DFT results

(110) intermetallic Pd₂Ag₂Al surface (space group I4/mmm, no. 139), thickness t = 6.1 Å by HSEsol => calculated VBM–CBM gap 0.00 eV